crystal & symmetry & case & functional & remark & result & lab value \\
\hline
InAl2N3 & Cm & - & GGA-PBEsol & - & cell volume per atom 12.0 Å^3/atom & - \\
ZrSiS & P4/nmm & (100) surface, 16.0 Å film & GGA-PBE & - & γ_surf 1.57 J m⁻² & - \\
4H-Ag & - & (0001) surface plane, thickness t = 16.9 Å & GGA-PBEsol & - & work function φ 4.52 eV & Ag (Fm-3m): work function = 4.74 eV \\
TaMo2SbN2 & P4mm & - & PET-OMAD-S (machine-learned potential) & without LO-TO splitting & highest-frequency Γ mode without LO–TO splitting 560 cm⁻¹ & - \\